DFT results

When amorphous 55.4TiO2–31.6HfO2–13Ta2O5 (mol%) is calculated with r2SCAN with HSE06's shift (remark: a learned potential made the glass), the theoretical Tauc gap is 4.20 eV and the refractive index at 633 nm is 2.234.
We ran r2SCAN with HSE06's shift on amorphous 48.8Al2O3–27.2MgO–11.2B2O3–12.8TiO2 (mol%) (remark: a learned potential made the glass) and found that its theoretical Tauc gap is 4.21 eV and its refractive index at 633 nm is 1.711.
When amorphous Si0.89Ca0.11O0.598N0.861 is calculated with r2SCAN with HSE06's shift (remark: a learned potential made the glass), the theoretical Tauc gap is 4.80 eV and the refractive index at 633 nm is 1.837.
We ran r2SCAN with HSE06's shift on amorphous 85.1SiO2–14.9P2O5 (mol%) (remark: a learned potential made the glass) and found that its theoretical Tauc gap is 7.71 eV and its refractive index at 633 nm is 1.483.